First-principles data

- W replacing Ti at the interface between C49-TiSi₂(131) and Si(111), areal density 1.3 × 10¹⁴ cm⁻²: r2SCAN (remark: an idealized interface; this method failed its lab check) energy relative to the main interface site (as an interstitial, in the interior of Si) 4.50 eV, energy relative to the main interface site (in place of Ti, in the first atomic layer of C49-TiSi2) 0.00 eV, energy relative to the main interface site (in place of Ti, in the interior of C49-TiSi2) 1.27 eV
- substitutional Zr on the Ti site at the Ti₅Si₃(101̄1)/Si(001) interface, areal density 1.69 × 10¹⁴ cm⁻²: r2SCAN (remark: the contact is strongly strained; an idealized interface; this method failed its lab check) energy relative to the main interface site (as an interstitial, in the interior of Si) 3.80 eV, energy relative to the main interface site (in place of Ti, in the first atomic layer of Ti5Si3) 0.00 eV, energy relative to the main interface site (in place of Ti, in the third atomic layer of Ti5Si3) 0.34 eV, energy relative to the main interface site (in place of Ti, in the fourth atomic layer of Ti5Si3) 0.44 eV, energy relative to the main interface site (in place of Ti, in the interior of Ti5Si3) 0.31 eV
- Si₀.₅Ge₀.₅/Si(110) heterojunction with Be on an interfacial Ge or Si site, areal density 1.19 × 10¹⁴ cm⁻²: r2SCAN (remark: the alloy is an ordered stand-in) energy relative to the main interface site (in place of Si, in the interior of Si) 0.58 eV, energy relative to the main interface site (in place of Si, in the fifth atomic layer of Si) 0.57 eV, energy relative to the main interface site (in place of Si, in the third atomic layer of Si) 0.53 eV, energy relative to the main interface site (in place of Si, in the first atomic layer of Si) 0.29 eV, energy relative to the main interface site (in place of Si, in the first atomic layer of Si0.5Ge0.5) 0.19 eV, energy relative to the main interface site (in place of Ge, in the first atomic layer of Si0.5Ge0.5) 0.12 eV
- carbon sitting on arsenic or phosphorus sites where the In₀.₅Ga₀.₅As layer meets the underlying InP(001), areal density 1.43 × 10¹⁴ cm⁻²: r2SCAN energy relative to the main interface site (in place of P, in the interior of InP) 0.22 eV, energy relative to the main interface site (in place of P, in the sixth atomic layer of InP) 0.20 eV, energy relative to the main interface site (in place of P, in the fourth atomic layer of InP) 0.16 eV, energy relative to the main interface site (in place of P, in the second atomic layer of InP) 0.10 eV, energy relative to the main interface site (in place of As, in the first atomic layer of In0.5Ga0.5As) 0.00 eV, energy relative to the main interface site (in place of As, in the interior of In0.5Ga0.5As) -0.08 eV
- C54-TiSi₂(010)/Si(001) interface with N substituted for Si, areal density 1.35 × 10¹⁴ cm⁻²: r2SCAN (remark: another sort of site lies lower; a nearly equal site gives another shift; the contact is strongly strained; an idealized interface; this method failed its lab check) energy relative to the main interface site (as an interstitial, in the interface) -0.96 eV, energy relative to the main interface site (in place of Si, in the second atomic layer of C54-TiSi2) 0.04 eV, energy relative to the main interface site (in place of Si, in the interior of C54-TiSi2) 2.51 eV, energy relative to the main interface site (as an interstitial, in the interior of C54-TiSi2) 0.99 eV
- S substituting for Si at the PtSi(001)/Si(001) interface, areal density 0.84 × 10¹⁴ cm⁻²: r2SCAN (remark: another sort of site lies lower; an idealized interface; this method failed its lab check) energy relative to the main interface site (in place of Si, in the interior of Si) 2.09 eV, energy relative to the main interface site (in place of Si, in the seventh atomic layer of Si) 1.90 eV, energy relative to the main interface site (in place of Si, in the third atomic layer of Si) 0.57 eV, energy relative to the main interface site (in place of Si, in the second atomic layer of Si) 0.26 eV, energy relative to the main interface site (in place of Si, in the first atomic layer of Si) 0.00 eV, energy relative to the main interface site (as an interstitial, in the interface) -0.51 eV
- Sn_Ga at the Pt(001)/GaAs(001) interface, areal density 1.56 × 10¹⁴ cm⁻²: HSE06 (remark: a lone dopant may differ; an idealized interface; the same calculation in r2SCAN failed its lab check on Si and Ge) energy relative to the main interface site (in place of Ga, in the interior of GaAs) 1.50 eV, energy relative to the main interface site (in place of Ga, in the third atomic layer of GaAs) 0.43 eV, energy relative to the main interface site (in place of Ga, in the first atomic layer of GaAs) 0.00 eV
- Ge in place of Si at the interface of SiO2 on Si(001), model with a dimer, 1.69×10¹⁴ per cm²: r2SCAN (remark: energies inside the oxide are probably several eV too high; an idealized interface; this method failed its lab check) energy relative to the main interface site (in place of Si, in the interior of Si) 0.07 eV, energy relative to the main interface site (in place of Si, in the sixth atomic layer of Si) 0.06 eV, energy relative to the main interface site (in place of Si, in the third atomic layer of Si) 0.05 eV, energy relative to the main interface site (in place of Si, in the second atomic layer of Si) 0.00 eV, energy relative to the main interface site (in place of Si, in the first atomic layer of Si) 0.78 eV, energy relative to the main interface site (in place of Si, in the interior of SiO2) 3.85 eV